Calculated properties

[DFT-r2SCAN] In4CuCoSc2 [#38]: elastic constant (C11) = 116 GPa, elastic constant (C12) = 97.7 GPa, elastic constant (C13) = 46.9 GPa, elastic constant (C22) = 126 GPa, elastic constant (C23) = 51.8 GPa, elastic constant (C33) = 134 GPa
[r2SCAN+U] BiFeB2O6 [#148]: elastic constant (C15) = -19.9 GPa